Calculated properties

2H-WS$_2$, substitutional chlorine impurity at the sulfur site, (0001)-oriented, in-plane biaxial strain of +2.4%, 1 of 16 sites doped by rev-vdW-DF2 (remark: doubtful: it includes the strain energy of another functional's geometry) -> substitution energy 1.6 eV
ZnSiN$_2$ (space group P3m1), neutral interstitial copper atom, 36-atom cell, chemical potentials of the pure elements by PET-OMat-S (machine-learned potential) -> ΔE$_f$ 2.3 eV
Ru$_2$GeSi(100) surface (space group P2$_1$), d$_{slab}$ = 14.3 Å by PBE (remark: doubtful: it includes the strain energy of another functional's geometry) -> surface energy 1.8 J/m2
TiN (space group P63/mmc), neutral C interstitial, 36-atom cell, N-rich by PET-OMat-S (machine-learned potential) -> ΔE$_f$ 5.0 eV
InSb$_2$Ga$_6$Al$_3$P$_{12}$ (space group C2) by PET-OMAD-S (machine-learned potential) -> Debye characteristic temperature from elastic data 315.7 K
M'-YTaO$_4$(010) surface (space group P2/c), d$_{slab}$ = 5.5 Å by PET-OMAD-S (machine-learned potential) -> surface energy 0.7 J/m2
WMoN$_2$ (space group Pmm2), neutral vacancy on the nitrogen sublattice (next to 4 Mo and 2 W), 32 atoms/cell by PBEsol -> mean outward NN displacement Δr around the defect -0.014 Å, max. displacement of host atoms 0.040 Å
IrTe2 (space group P-3m1), (10-10) surface, 10.2 Å film by PBE -> avg. NN distance r$_{NN}$ 2.612 Å, distance between the top and bottom atomic planes of the slab 8.662 Å, shortest interatomic distance 2.575 Å
Li$_8$Au$_4$Ga$_2$AsP (space group Pm) by PBE (remark: doubtful: it includes the strain energy of another functional's geometry) -> ΔH$_f$ -0.5 eV atom⁻¹
WGeSi, (100) film, about 8 Å thick by PBEsol -> a-axis lattice constant 3.256 Å, b lattice parameter 8.016 Å, avg. NN distance r$_{NN}$ 2.579 Å, distance between the outermost atomic planes 6.681 Å
TaNb$_2$Co$_8$Al (space group Cm) by PBEsol -> average DOS within approximately ±0.4 eV of the Fermi level 0.703 states/eV per atom, ΔH$_{mix}$ relative to Ta$_3$Co$_8$Al (C2/m) and Nb$_3$Co$_8$Al (C2/m) 0.465 meV atom⁻¹
Sn$_2$STe(010) surface (space group Cm), d$_{slab}$ = 6.4 Å by HSE06@PBE (remark: doubtful: the step to a band edge, which was taken from another method's bands, may not hold here) -> E$_{vac}$ − E$_{VBM}$ 4.4 eV
rock-salt BaO (space group Fm$\bar{3}$m), neutral vacancy on the oxygen sublattice, 32 atoms/cell by PBE+D4 (remark: doubtful: the moment doesn't fit the electron count, so bands are partly filled on this k-mesh) -> total magnetization of the cell 1.723 μ_B, maximum local spin moment 0.032 μ_B
HfGe2Si3N8 (space group Cm) by PBE -> crystallographic density D$_x$ 6.150 g/cm^3, avg. NN distance r$_{NN}$ 1.886 Å, a-axis lattice constant 10.05 Å, b lattice parameter 5.833 Å, lattice parameter c 5.850 Å, lattice angle β of the conventional cell 125.0 deg
PbSiC2 (space group P63mc) by PBE -> a-axis lattice constant 3.408 Å, lattice parameter c 11.41 Å, crystallographic density D$_x$ 7.503 g/cm^3, avg. NN distance r$_{NN}$ 1.987 Å, shortest interatomic distance 1.855 Å
In5As4Sb (space group I-4m2), (100) surface, 8.8 Å film by r²SCAN (remark: doubtful: it includes the strain energy of another functional's geometry) -> surface energy 0.5 J/m2
HfZrN$_2$(11$\bar{2}$0) surface (space group P$\bar{6}$m2), d$_{slab}$ = 6.2 Å by PBE (remark: doubtful: it includes the strain energy of another functional's geometry) -> surface energy 2.7 J/m2
CdZnW$_2$O$_8$ (space group P2), substitutional nitrogen impurity at the oxygen site (site 2 of 4), N doping level: 12.5% by PBE -> a-axis lattice constant 4.961 Å, b lattice parameter 6.045 Å, lattice parameter c 5.103 Å, ⟨d⟩ from the doped site to its 4 NNs 2.233 Å, relative change in volume per atom 3.205 %
BaSrTiHfO$_6$ (space group I$\bar{4}$) by RPBE (remark: doubtful) -> harmonic mean of the directional hole effective masses 1.411 m₀
VNbC2 (space group P-6m2) by r²SCAN (remark: doubtful) -> ΔH$_f$ -0.2 eV atom⁻¹
WMo$_2$S$_6$ (space group Cm), isolated sheet, number of layers: 2 by optB88-vdW -> calculated band gap 1.3 eV
BeAgGaS$_3$(100) surface (space group P$\bar{1}$), d$_{slab}$ = 14.6 Å by HSE06@PBE -> E$_{vac}$ − E$_{VBM}$ 6.8 eV
YSc$_2$In$_2$N$_5$ (space group R3m), neutral yttrium-on-scandium antisite (site 2 of 2), 30-atom cell, chemical potentials of the pure elements by MACE-MPA-0 (machine-learned potential) -> ΔE$_f$ 0.6 eV
cadmoselite (CdSe), (10$\bar{1}$0) surface, d$_{slab}$ = 14.9 Å by HSE06@PBE -> electron affinity (EA) 4.4 eV; vs experiment: CdSe (P63mc): electron affinity = 4.95 eV (approximate value)